Compound & Space group & System & lab value & Functional & Remark & Result \\
\hline
InGa$_{2}$N$_{2}$As & P3m1 & - & - & DFT-PBEsol & - & density of states within about 0.2 eV of the Fermi energy 0.119 states/eV per atom \\
alpha-quartz SiO$_{2}$ & P3$_{2}$21 & - & - & DFT-r2SCAN & - & E − E(C2/c) -7.75 meV atom⁻¹ \\
BaI$_{2}$ & Fm$\bar{3}$m & - & - & DFT-PBEsol & - & bulk modulus 22 GPa \\
PtNiSi2 & Pmn21 & -0.5% uniaxial strain along [010] & - & DFT-PBEsol & - & a-axis lattice constant 3.485 Å; b-axis lattice constant 5.333 Å; c-axis lattice parameter 5.780 Å; mass per unit volume 9.582 g cm⁻³; average nearest-neighbor distance ⟨d$_{NN}$⟩ 2.345 Å; minimum distance from Pt to its nearest neighbors 2.341 Å \\
Zr2PtCu & P4/mmm & - & - & DFT-PBE & - & cell volume per atom 18.2 Å3/atom \\
CsGeI3 & Pnma & - & - & DFT-r2SCAN & - & ΔH$_{f}$ -1.06 eV/atom \\
RbBiO$_{2}$ & R$\bar{3}$m & - & - & DFT-PBEsol & doubtful & hole effective mass (harmonic mean over directions) 1.732 m_0 \\
AgNO$_{2}$ & Imm2 & - & - & DFT-PBEsol & without LO-TO splitting & maximum zone-center phonon frequency (no LO-TO splitting) 1293 1/cm \\
Hg2STe & P3m1 & +1% biaxial strain in the (0001) plane & - & AM05 & - & E$_{strained}$ − E$_{unstrained}$ 1.380 meV atom⁻¹; average in-plane stress (σ$_{xx}$ + σ$_{yy}$)/2 (tensile > 0) 0.738 GPa \\
ZrPtS$_{4}$ & P2/m & - & - & DFT (LDA) & - & calculated minimum direct energy gap 0.720 eV \\
TaWMoP$_{3}$ & P3m1 & - & - & DFT-PBE & doubtful: the k-mesh, or the interpolation on it, may be too coarse & density of states within about 0.2 eV of the Fermi energy 0.438 states/eV per atom \\
low-temperature CrI$_{3}$ & - & - & - & r2SCAN+rVV10 & - & cell volume per atom 34.1 Å3/atom \\
Hf5NbCN5 & P3m1 & - & - & DFT (LDA) & - & calculated E$_{gap}$ 0.00 eV \\
ordered Cd$_{0.2}$Zn$_{0.8}$Te & I$\bar{4}$m2 & +1% [001] uniaxial strain & - & DFT-PBE & - & effective mass of electrons 0.09 m_0 \\
MoMnO4 & Cmmm & - & MoMnO4 (α, C2/m): density 4.178 g/cm³ (from lattice constants) & DFT-PBEsol & - & mass per unit volume 5.965 g cm⁻³; average nearest-neighbor distance ⟨d$_{NN}$⟩ 1.905 Å; a-axis lattice constant 6.424 Å; b-axis lattice constant 6.611 Å; c-axis lattice parameter 2.817 Å; average distance from the Mo site to its 6 nearest neighbors 1.972 Å \\
MgCd$_{2}$Te$_{3}$ & P3m1 & under biaxial strain of -1% in the (0001) plane & - & mBJ & - & calculated minimum direct energy gap 2.139 eV \\